DFT results

harmonic transition-state theory on RPBE//rev-vdW-DF2 gives RhCl(CO)2* dissociation into RhCl(CO)* and CO* on B-precovered Rh(111) (23.8 B/nm²) (1.01 nm² cell) (remark: the surface itself rearranges; an adsorbed state may be short-lived; it may split as it lands; the layer has a lower arrangement that the search missed; the barrier may be too high, as the path starts above the reactants' lowest state; the layer rearranges into a lower form than its reference; may be too fast, as any rise to the separated fragments isn't counted) a log10 of the forward rate constant in s⁻¹ at 200 °C of 7.8, a log10 of the forward rate constant in s⁻¹ at 300 °C of 8.6 and a log10 of the forward rate constant in s⁻¹ at 400 °C of 9.2.
DFT-PBEsol predicts that CaPt2 (No. 194) (r2SCAN structure) has an average Fermi velocity of 3.83 ×10⁵ m/s.
DFT-r2SCAN gives a freestanding 1.07-nm-thick (100)-oriented thin film of Cu (copper) (No. 225) (6 atomic layers, with 7.8 H atoms/nm² adsorbed in an ordered layer on the top face) (remark: this method missed its lab check on elements' work functions) a WF (avg. of top and bottom faces) of 4.54 eV.
PBEsol ΔSCF on r2SCAN geometries predicts that the F_O-Sn_Si associate in alpha-quartz silica (No. 154) (charge +1, atom: O with 1 Si at 1.63 Å and 1 Sn at 1.91 Å, 1.8 Å from the defect) (remark: such values missed their lab check) has a ΔEB(O 1s) relative to the perfect crystal of 0.53 eV.
r2SCAN-D4/SMD//B3LYP-D4 gives HF2⁻-induced rupture of the Si–Si bond in the model SiGe cluster Si(GeH3)2(OH)-SiH3 in water (3 further explicit waters, etchant at 1 mol/L, associative path) (remark: this method missed its lab check) a ΔG‡ at 25 °C (maximum rise in G from the reactants or any prior minimum) of 75.3 kJ/mol and a log10 of the per-bond transition state theory rate in s⁻¹ at 25 °C in 1 M etchant of -0.4.
RPBE on rev-vdW-DF2 geometries gives single Pt atom on freestanding pristine monolayer TaS2 in the 1H phase (remark: not checked against measurements) an energy barrier for passing through the monolayer from the landing site of 2.49 eV and a through-plane migration barrier across the sheet from the deepest site of 2.40 eV.
binary-encounter-Bethe (BEB) theory on Hartree-Fock orbitals with an ωB97M-V threshold predicts that gaseous MgH(OEt) (name: ethoxohydridomagnesium) (remark: not checked against measurements) has a maximum total EI cross section of 11.0 Å² and an electron impact energy at maximum σ_ion of 70 eV.
PBEsol on HSE06 geometries gives the V_O-V_O associate in zircon-type hafnium silicate (charge -1, spin 1/2, about C1 symmetry, nucleus: O with 1 Si at 1.60 Å and 2 Hf at 2.05 to 2.58 Å, 2.58 Å from the atom with the most spin) (remark: this charge is never the stable one) an isotropic ¹⁷O HFCC of -11.0 MHz, a ¹⁷O dipolar hyperfine coupling T (A∥ = a_iso + 2T) of -1.19 MHz, a ¹⁷O CQ of -2.78 MHz and a Voronoi spin population of the atom of 0.012 electrons.
LAK + Boltzmann transport with a constant mean free path predicts that Mg2TiIr5B2 (P4/mbm) (r2SCAN structure) (remark: the same calculation in r2SCAN missed its lab check; the mean Hall coefficient's sign depends on the scattering that is assumed; so anisotropic that a polycrystal's value can lie far from the mean) has a low-field ordinary Hall constant at 295 K for a field applied along the a direction (positive if hole-like) of 6.18 ×10⁻¹⁰ m³/C, a RH (ordinary, B → 0, B ∥ c, T = 295 K, negative if electron-like) of -6.50 ×10⁻¹⁰ m³/C and an orientationally averaged weak-field ordinary Hall coefficient at 295 K of 1.95 ×10⁻¹⁰ m³/C.
r2SCAN+rVV10 gives an isolated slab with 6 metal-atom layers built from bulk ferroelectric Pca21 Hf0.5Zr0.5O2 in the (010) orientation (polar axis c, Hf and Zr in alternate planes, at +3% biaxial strain, bare) (remark: not checked against measurements) an in-plane stress along the 5.21 Å cell edge in the bulk crystal at the same strain (tensile positive) of 11.06 GPa, an in-plane normal stress of the equally strained bulk transverse to the 5.21 Å lattice vector (positive in tension) of 9.24 GPa, an absolute in-plane shear stress of the equally strained bulk along the 5.21 Å lattice vector of 0.03 GPa, a longitudinal surface stress along the 5.21 Å edge of the surface cell (negative if compressive) of -2.54 N/m, a surface stress σs perpendicular to the 5.21 Å cell vector (negative if compressive) of 1.69 N/m and a magnitude of the surface shear stress along the 5.21 Å cell edge of 0.02 N/m.
CCSD(T)//ωB97X-D3(BJ) predicts that gaseous FeS (name: iron monosulfide) (remark: not checked against measurements) has an ionisation energy (vertical) of 7.97 eV and an electron affinity at the fixed neutral geometry of 1.73 eV.
r2SCAN-D4//ωB97X-D3(BJ) predicts that the electron-impact fragmentation of AsO2Br gas into the cation AsO2⁺ and the atomic anion Br⁻ (remark: not checked against measurements) has a reaction threshold energy from thermochemistry at 0 K of 9.64 eV.
DD-RSH-CAM gives Pd_i in cubic yttrium oxide a nearest-neighbour distance dNN of Pd (neighbour: O), charge +4 of 2.01 Å, a nearest-neighbour distance dNN of Pd (neighbour: O), charge +3 of 2.03 Å, a nearest-neighbour distance dNN of Pd (neighbour: O), charge +2 of 2.24 Å, a nearest-neighbour distance dNN of Pd (neighbour: O), charge +1 of 2.27 Å, a nearest-neighbour distance dNN of Pd (neighbour: O), charge 0 of 1.99 Å and a nearest-neighbour distance dNN of Pd (neighbour: O), charge -2 of 2.41 Å.
DFT-r2SCAN gives the 12 O atoms (those within 4 Å of the defect) at an O vacancy (charge 0; the missing O was bonded to 3 In; nearest metals In at 2.0 Å, Zn at 2.2 Å, In at 2.4 Å, In at 2.5 Å and In at 2.9 Å) in amorphous In-Ga-Zn oxide (In:Ga:Zn = 5:1:3) (remark: not checked against measurements; a learned potential made the glass; the structure isn't a minimum in HSE06; it may ionize in a larger cell) a mean initial-state ΔEB(O 1s) relative to the same atoms with no defect of 0.04 eV.
DFT-r2SCAN gives the C_i-H_i associate in diamond cubic silicon (No. 227) (charge -1, C1 symmetry, local vibrational mode: the 3rd highest of 6, a bend or wag of H across its bond to C) a fraction of the mode's kinetic energy localized on the defect's H atom of 0.93, a fraction of the mode's kinetic energy localized on the defect's C atom of 0.06 and an angular deviation from ⟨100⟩ of the motion of the hydrogen atom in the defect of 13 degrees.
scalar-relativistic CCSD(T) gives the isolated neutral Mg–Ba diatomic system (lowest electronic state found, classical scattering by the repulsive part of the potential, by centre-of-mass energy) (remark: not checked against measurements; less sure, as one determinant describes the pair poorly) a diffusion cross-section Q⁽¹⁾ at E = 100 eV of 4.41 Å², a diffusion cross-section Q⁽¹⁾ at E = 300 eV of 2.41 Å², a diffusion cross-section Q⁽¹⁾ at E = 1000 eV of 1.19 Å² and a diffusion cross-section Q⁽¹⁾ at E = 3000 eV of 0.559 Å².
CCSD(T)//PBE0-D3(BJ) predicts that the gas-phase reaction Ru(Me-amd)2(CO)2 → Ru(Me-amd)2(CO) + CO (Me-amd: N,N'-dimethylacetamidinato) has a reaction enthalpy for bond cleavage at 298 K of 172.8 kJ/mol.
rev-vdW-DF2 predicts that the reaction N2H4* → NH2NH* + H* on Ru(0001) precovered with 2.5 acac per nm² (1.59 nm² cell, acac: acetylacetonate) (remark: this method missed its lab check on clean surfaces' barriers; the barrier may be too high, as the path starts above the reactants' lowest state; the clean surface's cell may differ in width) has a TS energy shift, covered minus clean surface, gas-referenced of -0.20 eV.
HSE06 on r2SCAN geometries predicts that an O atom (bonded to 2 In and 1 Ga; 3.18 Å from the defect) at an O vacancy (charge 0; the missing O was bonded to 2 In and 1 Ga; nearest metals In at 1.7 Å, In at 2.1 Å, Ga at 2.4 Å, Ga at 3.1 Å and Ga at 3.4 Å) in a-InGaZnO4 cooled at a rate of 270 × 10¹² K/s (remark: such values missed their lab check; a learned potential made the glass; the structure isn't a minimum in HSE06) has a ¹⁷O quadrupole coupling constant (C_Q) of 5.77 MHz.
RPBE//rev-vdW-DF2 predicts that WAl4 (No. 8) has an enthalpy of formation of -0.14 eV/atom.
scalar-relativistic r2SCAN gives the isolated neutral He–Hg diatomic system (lowest electronic state found, spin-unrestricted) a number of spin-up minus spin-down electrons with the atoms 0.35 Å apart of 2, a number of spin-up minus spin-down electrons with the atoms 0.4 Å apart of 2, a number of spin-up minus spin-down electrons with the atoms 0.45 Å apart of 0.00, a number of spin-up minus spin-down electrons with the atoms 0.5 Å apart of 0.00, a number of spin-up minus spin-down electrons with the atoms 0.6 Å apart of 0.00 and a number of spin-up minus spin-down electrons with the atoms 0.7 Å apart of 0.00.
DFT-r2SCAN gives the recoil ejection of N from the surface of uncovered AlN(10-10) substrate (kick along the outward normal to the N atom, which has 3 N-Al bonds to the surface and is outermost, 0.93 nm² cell at 0 K) (remark: not checked against measurements) a neutral N removal energy at frozen geometry of 8.98 eV.
B2GP-PLYP-D3(BJ)//ωB97X-D3(BJ) predicts that the gas-phase ion-pair formation e⁻ + HfCl3(OSiMe3) → HfCl3⁻ + OSiMe3⁺ (rearranged) + e⁻ (remark: not checked against measurements) has a reaction threshold energy from thermochemistry at 0 K of 10.93 eV.
DFT-HSE06 predicts that tetragonal (P42/nmc) Hf0.75Zr0.25O2 with uncompensated vacancies on 3.12% of the O sites (stress-free, one quasi-random Hf24Zr8O62 cell) (remark: not checked against measurements) has a shortest axis of the pseudocubic unit cell of 5.055 Å, a bpc (apc ≤ bpc ≤ cpc) of 5.061 Å and a longest cell edge in the pseudocubic setting of 5.179 Å.
r2SCAN-D4/SMD//B3LYP-D4 with no outer waters predicts that the aqueous conversion of [BiCl(H2O)7]²⁺ (dodecahedral, singlet) to [BiCl(H2O)6]²⁺ (pentagonal bipyramidal, singlet) (balanced by liquid water) (remark: not checked against measurements) has a change in standard Gibbs free energy at 25 °C of 14.0 kJ/mol.
HSE06 (relaxed in HSE06) gives an O vacancy holding two H in amorphous In-Ga-Zn oxide (In:Ga:Zn = 3:2:1) (8 sampled sites that can trap electrons, Fermi level at the conduction band minimum) (remark: a learned potential made the glass; not checked against measurements) a percentage of sites whose stable charge state is +2 of 100 %.
ωB97M-V//ωB97X-D3(BJ) predicts that the ZrF2Cl + F channel of gas-phase ZrF3Cl dissociation (remark: not checked against measurements) has a bond dissociation energy at 0 K of 6.62 eV.
DFT-r2SCAN gives the 12 non-hydroxyl O atoms (those within 4 Å of the defect) at interstitial H (charge -1; as a hydroxyl; nearest metals Zn at 2.5 Å, In at 2.6 Å, In at 2.7 Å, Zn at 2.8 Å and In at 2.8 Å) in amorphous In-Zn-O with In:Zn = 1:1 (remark: not checked against measurements; a learned potential made the glass; it may ionize in a larger cell; metals trap two of the electrons, and in HSE06 such forms are almost never as stable as charge +1; includes a lasting rearrangement of the glass; without the cell's charged background, about 0.2 eV higher per unit of positive charge) a mean initial-state ΔEB(O 1s) relative to the same atoms with no defect of -0.12 eV.
r2SCAN-D4/SMD//B3LYP-D4 gives F⁻-induced Si–N bond scission in Si(NH2)3-NHSi(OH)3 (a cluster representing silicon nitride) in water (3 further explicit waters, etchant at 1 mol/L, associative path) (remark: this method missed its lab check) a free energy of the adduct INT4 relative to the isolated reactants at 25 °C of 13.2 kJ/mol, a relative free energy ΔG of the Si–N bond-breaking transition state TS5 at 25 °C (separated reactants taken as zero) of 22.4 kJ/mol and a product-complex free energy at 25 °C, referenced to the free reactants of -45.8 kJ/mol.
DFT-r2SCAN predicts that N_i in β-silicon nitride (No. 176) (net spin 1 μB at charge 0 and 0 μB at charge -1, in a metastable form at charge 0) (remark: from an extrapolated curve; such values missed their lab check) has an E_rel (q = 0, from the q = -1 geometry) of 1.28 eV and a dimensionless Huang–Rhys coupling constant S for the defect relaxing in charge state 0 from its charge -1 geometry of 26.
DFT (LDA) gives wurtzite GaN with Ca on 16.7% of the cation sites and Ti on 16.7% of the cation sites ((0001) film at -2% biaxial strain, one quasi-random Ga32Ca8Ti8N48 cell) (remark: not checked against measurements) a thickness coupling coefficient kt² of 2.0 %.
PBEsol ΔSCF on r2SCAN+rVV10 geometries gives a C atom (in C11H24HfN3; bonded to H, 2 C and Hf; one of 5 alike) of reacted HfCp(NMe2)3 (turned into C11H24HfN3 (with H from the slab, on O)) on hydroxylated anatase TiO2(001) surface (4.7 terminal OH/nm²) (coverage 0.78 per nm²) (remark: not checked against measurements; the real surface's full reconstruction is left out; other products may be lower) a ΔEB(C 1s) vs. C bonded to H, 2 C and Hf in HfCp(NMe2)3(g) of -0.18 eV.